When orthorhombic lead magnesium selenide PbMgSe₂ [Pmmn, orthorhombic] is calculated with r2SCAN+rVV10, the optical transition energy (median) is 3.682 eV.
When rhombohedral Ca1 F6 Si1 [R3̄, rhombohedral] ([0001] axis strained uniaxially by -1%) is calculated with HSE06+BSE, the optical transition energy (median) is 13.44 eV.
We ran HSE06 hybrid DFT on gamma-TeO₂ (ε = +2% along [001], all other strain components zero) and found that its optical transition energy (median) is 8.251 eV, its strain energy is 0.362 meV per atom and its tension-positive uniaxial stress is 0.348 GPa.
When monoclinic Ge2 In1 La1 O7 [C2/m, monoclinic] is calculated with DFT (PBEsol), the optical transition energy (median) is 8.955 eV.
We ran DFT (PBEsol) on rhombohedral Ca1 Cd1 O6 S1 Zn1 [R3, rhombohedral] and found that its optical transition energy (median) is 9.132 eV.
When tetragonal ordered Cd₀.₅Zn₀.₅Se₀.₂₅Te₀.₇₅ [P4̄m2, tetragonal] is calculated with G0W0+BSE, the optical transition energy (median) is 4.524 eV.
We ran r2SCAN meta-GGA on tetragonal potassium barium mercury antimonide KBaHgSb [P4₂/mmc, tetragonal] and found that its optical transition energy (median) is 2.019 eV and its E − E(F4̄3m ordering) is 15.82 meV per atom.
When KNbO3 [Pm-3m] is calculated with rSCAN, the optical transition energy (median) is 5.580 eV.
We ran r2SCAN meta-GGA on orthorhombic ordered Cd₀.₂₅Mg₀.₇₅S [Pmm2, orthorhombic] and found that its optical transition energy (median) is 7.310 eV.
When β-GaSe [P6₃/mmc, hexagonal] ([0001] axis strained uniaxially by -1%) is calculated with rev-vdW-DF2, the optical transition energy (median) is 4.303 eV, the strain energy is 0.387 meV per atom and the tension-positive uniaxial stress is -0.346 GPa.
When cubic ordered Sc₀.₂₅Al₀.₇₅N [P4̄3m, cubic] is calculated with r2SCAN meta-GGA, the optical transition energy (median) is 7.662 eV and the E − E(Amm2 ordering) is -8.373 meV per atom.
When trigonal Ca2 H2 O3 [P3̄m1, trigonal] ([112̄0] axis strained uniaxially by -0.8%) is calculated with r2SCAN+rVV10, the optical transition energy (median) is 10.47 eV, the strain energy is 0.372 meV per atom and the tension-positive uniaxial stress is -0.976 GPa.
When trigonal B1 Ba1 O5 P1 [P3₂21, trigonal] is calculated with r2SCAN meta-GGA, the optical transition energy (median) is 13.67 eV.
When monoclinic Ca1 O8 P2 Ti1 [C2/m, monoclinic] ((100) in-plane biaxial strain of +3.6%) is calculated with r2SCAN meta-GGA, the optical transition energy (median) is 8.860 eV and the average in-plane normal stress (+ tensile, − compressive) is 6.489 GPa.
We ran DFT (PBEsol) on fergusonite LuNbO₄ ((001) in-plane biaxial strain of +1.5%) and found that its optical transition energy (median) is 8.063 eV, its strain energy is 3.103 meV per atom and its average in-plane normal stress (+ tensile, − compressive) is 2.869 GPa.
We ran HSE06+BSE on tetragonal copper scandium sulfide CuScS₂ [P4̄m2, tetragonal] and found that its optical transition energy (median) is 4.542 eV.